Simulation summary

Formula & Space group & Case & Functional & Remark & Formation energy E_f [eV] \\
\hline
W2Mo2S5Te3 & Pm, #6 & neutral V_Te defect (site 2 of 3), 24-atom supercell, referenced to the pure elements & DFT (r2SCAN) & doubtful: it includes the strain energy of another functional's geometry & 2.37 \\
Ca2Pd3AuSi4 & P-4m2, #115 & neutral V_Pd defect (site 3 of 3), 40-atom supercell, referenced to the pure elements & DFT-PBEsol & - & 1.87 \\
In6NPAs4 & Pm, #6 & neutral Cu_i defect, 24-atom supercell, referenced to the pure elements & SOGGA11 & doubtful: it includes the strain energy of another functional's geometry & 0.77 \\
VRh2Ga & P4/mmm, #123 & neutral vanadium-on-Ga antisite, 32-atom supercell, referenced to the pure elements & hybrid DFT (HSE06) & doubtful: it includes the strain energy of another functional's geometry & 0.79 \\
Ba3Zn4Ge2 & C2/m & neutral Ge vacancy, 27-atom cell, from the pure elements & PET-OMAD-S (machine-learned potential) & - & 1.67 \\
SrCaY4S8 & R3m, #160 & neutral V_S defect (next to 1 Ca, 1 Sr and 2 Y), 28-atom supercell, referenced to the pure elements & MACE-MPA-0 (machine-learned potential) & - & 4.09 \\
Rh2Pd & P-3m1, #164 & neutral V_Rh defect, Pd-rich limit, 27-atom supercell & hybrid DFT (HSE06) & doubtful: it includes the strain energy of another functional's geometry & 1.61 \\
Hf3PdNiAuAl3 & P3, #143 & neutral Au_Al defect, 27-atom supercell, referenced to the pure elements & rMS-RPBEl & doubtful: it includes the strain energy of another functional's geometry & 0.18 \\
Y2H2ClI3 & P3m1, #156 & neutral I_Cl defect, 32-atom supercell, referenced to the pure elements & MS1 & doubtful: it includes the strain energy of another functional's geometry & 1.24 \\
Hf2Cu2Ga & P4/mbm, #127 & neutral Cu_i defect, 30-atom supercell, referenced to the pure elements & hybrid DFT (HSE06) & doubtful: it includes the strain energy of another functional's geometry & 0.95 \\
La2ZnO2 & I4/mmm, #139 & neutral V_Zn defect, 25-atom supercell, referenced to the pure elements & SOGGA11 & doubtful: it includes the strain energy of another functional's geometry & -0.91 \\
Sr2Pt3AuSi4 & P-4m2 & neutral Pt-on-Au antisite, 40-atom cell, from the pure elements & DFT-PBEsol & - & -1.01 \\